[MACE-MPA-0 (machine-learned potential)] AlPO4 (I-4, #82), [110] axis strained by +2.4%, remaining dimensions unchanged: ΔE vs. the undeformed cell = 1.395 meV/atom, uniaxial stress (+ tensile, − compressive) = 1.147 GPa
[optB88-vdW] WMoO4 (P-6m2): bulk modulus K = 120 GPa
[DFT-PBE] TaSi5C6 (P3m1, #156): DOS near EF (about ±0.4 eV) = 0.212 states/eV per atom
[DFT (r2SCAN)] LaNbO4 (P-4m2, #115): direction-averaged hole mass mh (harmonic mean) = 5.965 m_0
[r2SCAN+rVV10] MnPd3 (Pm-3m, #221): DOS near EF (about ±0.2 eV) = 0.765 states/eV per atom, Fermi velocity averaged over the Fermi surface = 4.237 10⁵ m/s, degree of spin polarisation around EF = -33.86 %, max. atomic spin moment ms = 4.131 μB; vs experiment: MnPd3 (long-period Cu3Au-type superlattice, I4/mmm): ordered moment = 4.1 μB (powder, for Mn, neutron diffraction)
[DFT-PBE] HfSi2O6 (C222, #21) (remark: doubtful: it includes the strain energy of another functional's geometry): ΔHf = -2.98 eV per atom
[rSCAN] Cd2SbI, sheet: calculated VBM–CBM gap = 0.31 eV
[DFT-PBE] ordered ScIn0.5Ga0.5O3 (P-6m2, #187): lowest zone-centre optic mode frequency (negative when imaginary) = -119.6 1/cm
[DFT-PBE] fluorite-type CoSi2 (Fm-3m, #225), under biaxial strain of +0.75% in the (001) plane: lowest zone-centre optic mode frequency (negative when imaginary) = 315.6 1/cm
[LAK] Fe3C2Ge (P6_3/mmc, #194): DOS near EF (about ±0.4 eV) = 0.484 states/eV per atom, degree of spin polarisation around EF = -51.67 %, max. atomic spin moment ms = 2.774 μB
[DFT (LDA)] ordered Al0.25Ga0.75As (Cm, #8): mean distance between the arsenic site and the 4 closest atoms = 2.434 Å
[DFT-PBE] CdSc2Se4, nanosheet, in the unit cell of MgSc2Se4: VBM depth below vacuum = 5.50 eV